Relaxed structures from a DFT study of a neutral Pb atom on Si's site in H-covered Si(001)-2×1, strained by +3.0% in its plane

They can include metastable forms and reference structures, such as a clean host or a free molecule. Learned potentials proposed many of the starting structures, and made any amorphous part.

A slab (H48PbSi223), relaxed in r2SCAN+rVV10 with the first 64 atoms held:
272
Lattice="15.836 0 0 0 15.836 0 0 0 32.5" pbc="T T F"
H 1.154 1.98 6
H 2.805 1.98 6
H 5.113 1.98 6
H 6.764 1.98 6
H 9.072 1.98 6
H 10.723 1.98 6
H 13.031 1.98 6
H 14.682 1.98 6
H 1.154 5.939 6
H 2.805 5.939 6
H 5.113 5.939 6
H 6.764 5.939 6
H 9.072 5.939 6
H 10.723 5.939 6
H 13.031 5.939 6
H 14.682 5.939 6
H 1.154 9.898 6
H 2.805 9.898 6
H 5.113 9.898 6
H 6.764 9.898 6
H 9.072 9.898 6
H 10.723 9.898 6
H 13.031 9.898 6
H 14.682 9.898 6
H 1.154 13.857 6
H 2.805 13.857 6
H 5.113 13.857 6
H 6.764 13.857 6
H 9.072 13.857 6
H 10.723 13.857 6
H 13.031 13.857 6
H 14.682 13.857 6
Si 0 1.98 6.942
Si 3.959 1.98 6.942
Si 7.918 1.98 6.942
Si 11.877 1.98 6.942
Si 0 5.939 6.942
Si 3.959 5.939 6.942
Si 7.918 5.939 6.942
Si 11.877 5.939 6.942
Si 0 9.898 6.942
Si 3.959 9.898 6.942
Si 7.918 9.898 6.942
Si 11.877 9.898 6.942
Si 0 13.857 6.942
Si 3.959 13.857 6.942
Si 7.918 13.857 6.942
Si 11.877 13.857 6.942
Si 0 0 8.273
Si 3.959 0 8.273
Si 7.918 0 8.273
Si 11.877 0 8.273
Si 0 3.959 8.273
Si 3.959 3.959 8.273
Si 7.918 3.959 8.273
Si 11.877 3.959 8.273
Si 0 7.918 8.273
Si 3.959 7.918 8.273
Si 7.918 7.918 8.273
Si 11.877 7.918 8.273
Si 0 11.877 8.273
Si 3.959 11.877 8.273
Si 7.918 11.877 8.273
Si 11.877 11.877 8.273
Si 1.98 0.002 9.595
Si 5.938 0 9.605
Si 9.897 0.001 9.597
Si 13.857 0 9.605
Si 1.979 3.96 9.597
Si 5.938 3.959 9.605
Si 9.897 3.959 9.598
Si 13.857 3.959 9.605
Si 1.979 7.917 9.597
Si 5.938 7.918 9.605
Si 9.898 7.918 9.598
Si 13.857 7.918 9.605
Si 1.979 11.875 9.595
Si 5.938 11.877 9.605
Si 9.897 11.876 9.597
Si 13.857 11.877 9.605
Si 1.98 1.981 10.922
Si 5.938 1.98 10.936
Si 9.898 1.98 10.924
Si 13.857 1.98 10.936
Si 1.979 5.939 10.922
Si 5.938 5.938 10.936
Si 9.898 5.939 10.924
Si 13.857 5.939 10.936
Si 1.979 9.896 10.922
Si 5.938 9.897 10.936
Si 9.898 9.897 10.924
Si 13.857 9.897 10.936
Si 1.979 13.857 10.913
Si 5.937 13.857 10.935
Si 9.898 13.857 10.921
Si 13.858 13.857 10.935
Si 3.945 13.857 12.25
Si 0.009 1.981 12.258
Si 3.95 1.981 12.258
Si 7.925 1.98 12.258
Si 11.87 1.98 12.258
Si 0.009 5.938 12.258
Si 3.95 5.939 12.258
Si 7.925 5.938 12.259
Si 11.87 5.939 12.259
Si 0.009 9.896 12.258
Si 3.95 9.896 12.258
Si 7.925 9.897 12.258
Si 11.87 9.897 12.258
Si 0.014 13.856 12.25
Si 7.925 13.856 12.255
Si 11.869 13.857 12.255
Si 7.927 -0.001 13.584
Si 11.868 -0.001 13.584
Si 0.012 3.961 13.588
Si 3.947 3.961 13.588
Si 7.928 3.959 13.588
Si 11.867 3.959 13.588
Si 0.012 7.916 13.588
Si 3.947 7.916 13.588
Si 7.928 7.918 13.588
Si 11.867 7.918 13.588
Si 0.017 11.88 13.58
Si 3.942 11.88 13.58
Si 7.927 11.878 13.584
Si 11.868 11.878 13.584
Si 0.017 15.833 13.58
Si 3.942 15.833 13.58
Si 1.98 0.001 14.942
Si 9.898 -0.001 14.936
Si 1.98 3.961 14.944
Si 5.937 3.96 14.893
Si 9.898 3.958 14.94
Si 13.858 3.96 14.893
Si 1.98 7.916 14.944
Si 5.937 7.917 14.893
Si 9.898 7.919 14.94
Si 13.858 7.917 14.893
Si 1.979 11.876 14.942
Si 5.93 11.884 14.879
Si 9.897 11.878 14.936
Si 13.865 11.884 14.879
Si 5.93 15.829 14.879
Si 13.865 15.829 14.879
Si 5.925 1.968 16.193
Si 13.87 1.968 16.193
Si 5.941 5.938 16.217
Si 13.854 5.939 16.217
Si 5.925 9.909 16.193
Si 13.87 9.909 16.193
Si 5.934 13.857 16.206
Si 13.861 13.856 16.206
Si 1.98 1.982 16.285
Si 9.898 1.977 16.277
Si 1.98 5.939 16.287
Si 9.898 5.939 16.279
Si 1.979 9.895 16.285
Si 9.898 9.9 16.277
Si 1.979 13.857 16.28
Si 9.898 13.857 16.277
Si 7.861 1.963 17.55
Si 11.934 1.963 17.55
Si 7.861 9.915 17.55
Si 11.934 9.914 17.55
Si 3.998 1.981 17.577
Si 15.797 1.981 17.577
Si 3.999 5.938 17.582
Si 7.887 5.939 17.579
Si 11.908 5.938 17.579
Si 15.796 5.939 17.582
Si 3.998 9.896 17.577
Si 15.796 9.896 17.577
Si 3.996 13.857 17.575
Si 7.877 13.857 17.568
Si 11.918 13.856 17.568
Si 15.799 13.857 17.575
Si 4.01 0 18.905
Si 15.785 0 18.905
Si 7.845 3.932 18.877
Si 11.95 3.932 18.877
Si 4.017 3.96 18.913
Si 15.779 3.96 18.913
Si 4.017 7.917 18.913
Si 7.845 7.945 18.877
Si 11.95 7.945 18.877
Si 15.778 7.917 18.913
Si 4.01 11.877 18.905
Si 7.865 11.881 18.899
Si 11.93 11.881 18.899
Si 15.785 11.877 18.905
Si 7.865 15.833 18.899
Si 11.93 15.832 18.899
Si 9.898 3.774 20.009
Si 9.897 8.103 20.009
Si 1.98 0 20.121
Si 1.98 3.957 20.12
Si 1.979 7.92 20.12
Si 1.979 11.877 20.121
Si 9.897 11.905 20.115
Si 9.898 15.808 20.115
Si 5.939 -0.001 20.341
Si 13.856 -0.001 20.341
Si 5.939 11.878 20.341
Si 13.856 11.878 20.341
Si 5.947 3.961 20.362
Si 13.849 3.961 20.362
Si 5.947 7.916 20.362
Si 13.848 7.916 20.362
Si 9.898 1.921 21.411
Si 1.98 1.979 21.407
Si 1.98 5.939 21.399
Pb 9.898 5.939 21.419
Si 1.979 9.898 21.407
Si 9.898 9.956 21.411
Si 1.979 13.857 21.404
Si 9.897 13.856 21.404
Si 5.941 1.975 21.721
Si 13.854 1.975 21.721
Si 5.941 9.902 21.721
Si 13.854 9.902 21.721
Si 5.939 13.857 21.714
Si 13.856 13.856 21.714
Si 5.919 5.938 21.76
Si 13.876 5.939 21.76
Si 0.133 1.979 22.9
Si 3.826 1.978 22.9
Si 8.054 1.98 22.905
Si 11.741 1.98 22.905
Si 0.156 5.939 22.896
Si 3.803 5.939 22.896
Si 0.133 9.899 22.9
Si 3.826 9.899 22.9
Si 8.054 9.897 22.905
Si 11.741 9.897 22.905
Si 0.133 13.857 22.896
Si 3.826 13.857 22.896
Si 8.052 13.857 22.895
Si 11.743 13.857 22.896
Si 7.895 5.939 23.132
Si 11.9 5.939 23.132
Si 0.77 -0.001 24.074
Si 3.189 -0.001 24.074
Si 0.772 3.956 24.076
Si 3.187 3.957 24.076
Si 0.772 7.921 24.076
Si 3.187 7.921 24.076
Si 0.77 11.879 24.073
Si 3.189 11.879 24.073
Si 8.688 11.88 24.076
Si 11.107 11.88 24.076
Si 8.688 15.833 24.076
Si 11.107 15.833 24.076
Si 8.677 3.93 24.154
Si 11.118 3.93 24.155
Si 8.677 7.947 24.155
Si 11.118 7.947 24.155
H 0.27 3.961 25.483
H 3.689 3.961 25.483
H 0.27 7.916 25.483
H 3.689 7.916 25.483
H 0.275 11.88 25.483
H 3.684 11.88 25.483
H 8.192 11.884 25.485
H 11.603 11.884 25.485
H 0.274 15.833 25.483
H 3.684 15.833 25.483
H 8.192 15.829 25.485
H 11.603 15.829 25.485
H 8.233 3.782 25.575
H 11.562 3.782 25.575
H 8.233 8.095 25.575
H 11.562 8.095 25.575

A slab (H48PbSi223), relaxed in r2SCAN+rVV10 with the first 64 atoms held:
272
Lattice="15.836 0 0 0 15.836 0 0 0 32.5" pbc="T T F"
H 1.154 1.98 6
H 2.805 1.98 6
H 5.113 1.98 6
H 6.764 1.98 6
H 9.072 1.98 6
H 10.723 1.98 6
H 13.031 1.98 6
H 14.682 1.98 6
H 1.154 5.939 6
H 2.805 5.939 6
H 5.113 5.939 6
H 6.764 5.939 6
H 9.072 5.939 6
H 10.723 5.939 6
H 13.031 5.939 6
H 14.682 5.939 6
H 1.154 9.898 6
H 2.805 9.898 6
H 5.113 9.898 6
H 6.764 9.898 6
H 9.072 9.898 6
H 10.723 9.898 6
H 13.031 9.898 6
H 14.682 9.898 6
H 1.154 13.857 6
H 2.805 13.857 6
H 5.113 13.857 6
H 6.764 13.857 6
H 9.072 13.857 6
H 10.723 13.857 6
H 13.031 13.857 6
H 14.682 13.857 6
Si 0 1.98 6.942
Si 3.959 1.98 6.942
Si 7.918 1.98 6.942
Si 11.877 1.98 6.942
Si 0 5.939 6.942
Si 3.959 5.939 6.942
Si 7.918 5.939 6.942
Si 11.877 5.939 6.942
Si 0 9.898 6.942
Si 3.959 9.898 6.942
Si 7.918 9.898 6.942
Si 11.877 9.898 6.942
Si 0 13.857 6.942
Si 3.959 13.857 6.942
Si 7.918 13.857 6.942
Si 11.877 13.857 6.942
Si 0 0 8.273
Si 3.959 0 8.273
Si 7.918 0 8.273
Si 11.877 0 8.273
Si 0 3.959 8.273
Si 3.959 3.959 8.273
Si 7.918 3.959 8.273
Si 11.877 3.959 8.273
Si 0 7.918 8.273
Si 3.959 7.918 8.273
Si 7.918 7.918 8.273
Si 11.877 7.918 8.273
Si 0 11.877 8.273
Si 3.959 11.877 8.273
Si 7.918 11.877 8.273
Si 11.877 11.877 8.273
Si 1.98 0 9.598
Si 5.939 0 9.604
Si 9.897 0 9.598
Si 13.857 0 9.598
Si 1.98 3.959 9.598
Si 5.939 3.959 9.605
Si 9.897 3.959 9.598
Si 13.857 3.958 9.604
Si 1.98 7.918 9.598
Si 5.939 7.918 9.605
Si 9.897 7.918 9.598
Si 13.857 7.918 9.603
Si 1.98 11.877 9.598
Si 5.938 11.877 9.605
Si 9.897 11.877 9.598
Si 13.857 11.878 9.604
Si 1.98 1.979 10.924
Si 5.939 1.978 10.935
Si 9.897 1.979 10.924
Si 13.857 1.975 10.929
Si 1.98 5.938 10.924
Si 5.939 5.938 10.936
Si 9.898 5.938 10.924
Si 13.857 5.938 10.933
Si 1.98 9.898 10.924
Si 5.939 9.898 10.936
Si 9.897 9.898 10.924
Si 13.857 9.898 10.933
Si 1.98 13.857 10.924
Si 5.939 13.858 10.935
Si 9.897 13.857 10.924
Si 13.857 13.861 10.929
Si 0.004 1.974 12.252
Si 3.953 1.978 12.259
Si 7.924 1.978 12.259
Si 11.873 1.974 12.252
Si 0.006 5.937 12.257
Si 3.952 5.938 12.259
Si 7.925 5.938 12.259
Si 11.871 5.938 12.257
Si 0.006 9.898 12.257
Si 3.952 9.898 12.259
Si 7.925 9.898 12.259
Si 11.871 9.899 12.257
Si 0.004 13.862 12.252
Si 3.953 13.858 12.259
Si 7.924 13.858 12.259
Si 11.873 13.862 12.252
Si 0.01 0 13.589
Si 3.95 0 13.591
Si 7.927 0 13.591
Si 11.867 0 13.589
Si 0.003 3.951 13.577
Si 3.949 3.958 13.587
Si 7.928 3.957 13.587
Si 11.874 3.952 13.577
Si 0.008 7.918 13.585
Si 3.948 7.918 13.587
Si 7.929 7.918 13.587
Si 11.869 7.918 13.585
Si 0.003 11.884 13.577
Si 3.949 11.879 13.587
Si 7.928 11.878 13.587
Si 11.874 11.885 13.577
Si 1.981 0 14.943
Si 5.939 0 14.9
Si 9.896 0 14.943
Si 13.857 0 14.895
Si 1.969 3.946 14.923
Si 9.908 3.947 14.923
Si 5.939 3.959 14.897
Si 13.857 3.957 14.892
Si 1.977 7.918 14.937
Si 5.939 7.918 14.893
Si 9.9 7.918 14.937
Si 13.857 7.918 14.894
Si 1.969 11.89 14.923
Si 5.938 11.877 14.897
Si 9.908 11.89 14.923
Si 13.857 11.879 14.892
Si 5.939 1.981 16.22
Si 13.857 1.98 16.214
Si 5.939 5.941 16.215
Si 13.857 5.937 16.213
Si 5.939 9.895 16.215
Si 13.857 9.899 16.213
Si 5.939 13.855 16.22
Si 13.857 13.856 16.214
Si 1.981 1.98 16.281
Si 9.896 1.98 16.281
Si 1.963 5.92 16.255
Si 9.914 5.92 16.255
Si 1.963 9.916 16.255
Si 9.914 9.916 16.255
Si 1.981 13.856 16.281
Si 9.896 13.856 16.281
Si 3.968 5.915 17.545
Si 7.909 5.916 17.545
Si 3.968 9.92 17.545
Si 7.909 9.921 17.545
Si 3.997 1.981 17.584
Si 7.881 1.981 17.584
Si 11.912 1.981 17.575
Si 15.801 1.981 17.575
Si 11.915 5.938 17.576
Si 15.799 5.938 17.576
Si 11.915 9.898 17.576
Si 15.799 9.898 17.576
Si 3.996 13.855 17.584
Si 7.881 13.855 17.584
Si 11.912 13.855 17.575
Si 15.801 13.855 17.575
Si 3.846 7.918 18.793
Si 8.031 7.918 18.793
Si 4.01 0 18.916
Si 7.867 0 18.916
Si 11.923 0 18.901
Si 15.79 0 18.901
Si 4.007 3.961 18.919
Si 7.87 3.961 18.919
Si 11.927 3.96 18.906
Si 15.787 3.96 18.906
Si 11.947 7.918 18.911
Si 15.766 7.918 18.911
Si 4.007 11.875 18.919
Si 7.87 11.876 18.919
Si 11.927 11.876 18.906
Si 15.786 11.876 18.906
Si 1.978 0 20.128
Si 9.899 0 20.128
Si 1.976 3.957 20.131
Si 9.901 3.957 20.131
Si 1.935 7.918 20.14
Si 9.942 7.918 20.14
Si 1.976 11.879 20.131
Si 9.901 11.879 20.131
Si 13.857 0 20.326
Si 13.857 3.96 20.34
Si 13.857 7.918 20.342
Si 13.857 11.876 20.34
Si 5.939 0 20.361
Si 5.939 3.917 20.368
Pb 5.938 7.918 20.389
Si 5.939 11.919 20.368
Si 1.975 1.979 21.415
Si 9.902 1.979 21.415
Si 1.987 5.929 21.425
Si 9.89 5.93 21.425
Si 1.987 9.907 21.425
Si 9.89 9.907 21.425
Si 1.975 13.857 21.415
Si 9.902 13.857 21.415
Si 5.939 1.959 21.739
Si 13.857 1.973 21.701
Si 13.857 5.94 21.715
Si 13.857 9.896 21.715
Si 5.939 13.878 21.739
Si 13.857 13.863 21.701
Si 5.939 5.754 21.886
Si 5.938 10.082 21.886
Si 0.118 1.973 22.893
Si 3.812 1.979 22.919
Si 8.065 1.979 22.919
Si 11.759 1.973 22.893
Si 0.13 5.934 22.906
Si 11.748 5.934 22.906
Si 0.13 9.902 22.906
Si 11.748 9.902 22.906
Si 0.118 13.863 22.893
Si 3.812 13.857 22.919
Si 8.065 13.857 22.919
Si 11.759 13.863 22.893
Si 3.8 5.898 22.972
Si 8.077 5.898 22.972
Si 3.8 9.938 22.972
Si 8.077 9.938 22.972
Si 0.751 0 24.076
Si 3.17 0 24.086
Si 8.707 0 24.086
Si 11.126 0 24.076
Si 0.722 3.944 24.09
Si 3.132 3.928 24.131
Si 8.745 3.928 24.131
Si 11.156 3.944 24.09
Si 0.764 7.918 24.082
Si 3.187 7.918 24.106
Si 8.69 7.918 24.106
Si 11.113 7.918 24.082
Si 0.721 11.892 24.09
Si 3.132 11.908 24.131
Si 8.745 11.908 24.131
Si 11.156 11.892 24.09
H 0.246 0 25.482
H 3.658 0 25.498
H 8.22 0 25.498
H 11.631 0 25.482
H 0.19 3.94 25.486
H 3.617 3.906 25.543
H 8.26 3.906 25.543
H 11.687 3.94 25.486
H 0.265 7.918 25.49
H 3.658 7.918 25.524
H 8.22 7.918 25.524
H 11.612 7.918 25.49
H 0.19 11.896 25.486
H 3.617 11.93 25.543
H 8.26 11.93 25.543
H 11.687 11.896 25.486

A slab (H48PbSi223), relaxed in r2SCAN+rVV10 with the first 64 atoms held:
272
Lattice="15.836 0 0 0 15.836 0 0 0 32.5" pbc="T T F"
H 1.154 1.98 6
H 2.805 1.98 6
H 5.113 1.98 6
H 6.764 1.98 6
H 9.072 1.98 6
H 10.723 1.98 6
H 13.031 1.98 6
H 14.682 1.98 6
H 1.154 5.939 6
H 2.805 5.939 6
H 5.113 5.939 6
H 6.764 5.939 6
H 9.072 5.939 6
H 10.723 5.939 6
H 13.031 5.939 6
H 14.682 5.939 6
H 1.154 9.898 6
H 2.805 9.898 6
H 5.113 9.898 6
H 6.764 9.898 6
H 9.072 9.898 6
H 10.723 9.898 6
H 13.031 9.898 6
H 14.682 9.898 6
H 1.154 13.857 6
H 2.805 13.857 6
H 5.113 13.857 6
H 6.764 13.857 6
H 9.072 13.857 6
H 10.723 13.857 6
H 13.031 13.857 6
H 14.682 13.857 6
Si 0 1.98 6.942
Si 3.959 1.98 6.942
Si 7.918 1.98 6.942
Si 11.877 1.98 6.942
Si 0 5.939 6.942
Si 3.959 5.939 6.942
Si 7.918 5.939 6.942
Si 11.877 5.939 6.942
Si 0 9.898 6.942
Si 3.959 9.898 6.942
Si 7.918 9.898 6.942
Si 11.877 9.898 6.942
Si 0 13.857 6.942
Si 3.959 13.857 6.942
Si 7.918 13.857 6.942
Si 11.877 13.857 6.942
Si 0 0 8.273
Si 3.959 0 8.273
Si 7.918 0 8.273
Si 11.877 0 8.273
Si 0 3.959 8.273
Si 3.959 3.959 8.273
Si 7.918 3.959 8.273
Si 11.877 3.959 8.273
Si 0 7.918 8.273
Si 3.959 7.918 8.273
Si 7.918 7.918 8.273
Si 11.877 7.918 8.273
Si 0 11.877 8.273
Si 3.959 11.877 8.273
Si 7.918 11.877 8.273
Si 11.877 11.877 8.273
Si 1.98 0 9.59
Si 5.939 0 9.605
Si 9.897 0 9.597
Si 13.856 0 9.604
Si 1.98 3.958 9.596
Si 5.939 3.959 9.605
Si 9.898 3.959 9.598
Si 13.856 3.959 9.605
Si 1.98 7.918 9.596
Si 5.939 7.918 9.605
Si 9.898 7.918 9.598
Si 13.856 7.918 9.605
Si 1.979 11.878 9.596
Si 5.938 11.877 9.605
Si 9.898 11.877 9.598
Si 13.856 11.877 9.605
Si 1.98 1.975 10.915
Si 5.939 1.979 10.936
Si 9.898 1.979 10.923
Si 13.856 1.979 10.936
Si 1.98 5.938 10.92
Si 5.938 5.938 10.936
Si 9.898 5.939 10.925
Si 13.857 5.938 10.936
Si 1.979 9.898 10.921
Si 5.938 9.898 10.937
Si 9.897 9.898 10.925
Si 13.857 9.898 10.937
Si 1.979 13.861 10.915
Si 5.939 13.857 10.937
Si 9.897 13.857 10.923
Si 13.856 13.857 10.936
Si 0.012 1.974 12.251
Si 3.947 1.975 12.251
Si 7.927 1.979 12.26
Si 11.868 1.979 12.259
Si 0.009 5.937 12.256
Si 3.95 5.938 12.256
Si 7.925 5.938 12.26
Si 11.87 5.938 12.26
Si 0.009 9.898 12.256
Si 3.95 9.899 12.257
Si 7.925 9.898 12.26
Si 11.87 9.898 12.26
Si 0.012 13.862 12.251
Si 3.947 13.862 12.251
Si 7.927 13.857 12.26
Si 11.868 13.857 12.259
Si 0.012 0 13.587
Si 3.947 0 13.587
Si 7.929 0 13.59
Si 11.866 0 13.59
Si 0.019 3.951 13.576
Si 3.94 3.952 13.576
Si 7.928 3.958 13.588
Si 11.867 3.958 13.588
Si 0.013 7.918 13.585
Si 3.946 7.918 13.585
Si 7.927 7.918 13.589
Si 11.868 7.918 13.589
Si 0.019 11.884 13.576
Si 3.94 11.885 13.576
Si 7.928 11.878 13.589
Si 11.866 11.878 13.589
Si 1.979 0 14.942
Si 5.938 0 14.894
Si 9.897 0 14.945
Si 13.857 0 14.894
Si 5.926 3.946 14.875
Si 13.869 3.945 14.875
Si 1.979 3.957 14.94
Si 9.898 3.962 14.946
Si 1.98 7.918 14.943
Si 5.934 7.918 14.89
Si 9.897 7.918 14.941
Si 13.861 7.918 14.89
Si 1.979 11.88 14.94
Si 5.926 11.891 14.875
Si 9.897 11.874 14.947
Si 13.869 11.891 14.875
Si 5.936 1.979 16.212
Si 13.859 1.978 16.212
Si 5.92 5.919 16.186
Si 13.876 5.919 16.186
Si 5.92 9.917 16.187
Si 13.875 9.917 16.187
Si 5.936 13.858 16.212
Si 13.859 13.857 16.212
Si 1.98 1.979 16.283
Si 9.898 1.981 16.285
Si 1.98 5.937 16.282
Si 9.897 5.946 16.288
Si 1.98 9.9 16.282
Si 9.897 9.89 16.288
Si 1.979 13.858 16.283
Si 9.897 13.855 16.285
Si 7.85 5.92 17.547
Si 11.945 5.919 17.547
Si 7.85 9.917 17.547
Si 11.945 9.917 17.547
Si 3.996 1.978 17.578
Si 7.879 1.981 17.578
Si 11.916 1.981 17.578
Si 15.799 1.979 17.578
Si 3.995 5.936 17.577
Si 15.8 5.936 17.577
Si 3.995 9.9 17.577
Si 15.8 9.9 17.577
Si 3.996 13.858 17.578
Si 7.879 13.855 17.578
Si 11.916 13.855 17.578
Si 15.799 13.858 17.578
Si 7.675 7.918 18.803
Si 12.12 7.918 18.803
Si 4.011 0 18.91
Si 7.866 0 18.908
Si 11.928 0 18.908
Si 15.784 0 18.91
Si 4.009 3.958 18.908
Si 7.863 3.96 18.913
Si 11.932 3.959 18.913
Si 15.786 3.958 18.908
Si 3.991 7.918 18.911
Si 15.805 7.918 18.911
Si 4.009 11.879 18.908
Si 7.863 11.877 18.913
Si 11.932 11.877 18.913
Si 15.785 11.879 18.908
Si 1.98 0 20.124
Si 9.897 0 20.125
Si 9.897 3.905 20.129
Si 1.98 3.958 20.124
Si 1.98 7.918 20.124
Pb 9.898 7.918 20.123
Si 1.98 11.878 20.124
Si 9.897 11.931 20.129
Si 5.94 0 20.35
Si 13.855 0 20.349
Si 5.936 3.954 20.35
Si 13.859 3.955 20.351
Si 5.89 7.918 20.363
Si 13.905 7.918 20.363
Si 5.936 11.881 20.351
Si 13.859 11.881 20.351
Si 1.979 1.979 21.41
Si 9.897 1.953 21.417
Si 1.98 5.937 21.408
Si 1.98 9.899 21.408
Si 1.979 13.857 21.41
Si 9.898 13.883 21.418
Si 9.898 5.758 21.539
Si 9.897 10.079 21.54
Si 5.941 1.978 21.726
Si 13.854 1.978 21.726
Si 5.941 5.926 21.733
Si 13.854 5.926 21.734
Si 5.941 9.91 21.734
Si 13.854 9.91 21.734
Si 5.941 13.858 21.727
Si 13.854 13.858 21.727
Si 0.134 1.978 22.904
Si 3.824 1.978 22.904
Si 8.055 1.975 22.914
Si 11.74 1.975 22.914
Si 0.137 5.935 22.905
Si 3.822 5.935 22.905
Si 0.137 9.9 22.905
Si 3.822 9.9 22.905
Si 0.135 13.857 22.904
Si 3.824 13.857 22.904
Si 8.055 13.859 22.915
Si 11.741 13.86 22.914
Si 8.032 5.896 22.976
Si 11.763 5.896 22.976
Si 8.032 9.94 22.976
Si 11.763 9.94 22.976
Si 0.77 0 24.081
Si 3.188 0 24.08
Si 8.687 0 24.091
Si 11.108 0 24.091
Si 0.771 3.956 24.082
Si 3.188 3.956 24.082
Si 0.77 7.918 24.079
Si 3.189 7.918 24.079
Si 8.688 7.918 24.084
Si 11.106 7.918 24.084
Si 0.771 11.879 24.083
Si 3.188 11.879 24.083
Si 8.681 3.922 24.155
Si 11.113 3.922 24.154
Si 8.682 11.914 24.156
Si 11.114 11.913 24.156
H 0.274 -0.001 25.49
H 3.684 0 25.489
H 11.604 -0.001 25.5
H 0.273 3.955 25.491
H 3.686 3.955 25.491
H 0.275 7.918 25.489
H 3.684 7.918 25.488
H 8.219 7.917 25.502
H 11.576 7.918 25.502
H 0.272 11.878 25.491
H 3.685 11.878 25.491
H 8.191 15.834 25.5
H 8.193 3.845 25.565
H 11.602 3.844 25.564
H 8.194 11.99 25.566
H 11.602 11.992 25.566
